Formula, Symmetry, System, Functional, Remark, Defect formation energy [eV]
orthorhombic PdPt3S4, "Fmmm, No. 69", "neutral antisite Pd on the Pt sublattice (site 2 of 2), 24-atom cell, chemical potentials of the pure elements", PET-OMAD-S (machine-learned potential), -, 0.10
trigonal In2GaPAs2, "P3m1, No. 156", "neutral antisite In on the As sublattice (next to 4 In), 24-atom cell, chemical potentials of the pure elements", DFT-LDA, doubtful: it includes the strain energy of another functional's geometry, 1.52